Computed values

TaZrW2 (P2/m)
functional: DFT (PBEsol)
remark: without LO-TO splitting
highest phonon wavenumber at q = 0 (without LO–TO splitting): 230 cm-1